PET-OMat-S (machine-learned potential) gives 2H-SiC (+1.5% biaxial strain in the (0001) plane) an elastic strain energy of 8.310 meV per atom and an average of the two in-plane principal stresses (tension taken as positive) of 8.198 GPa.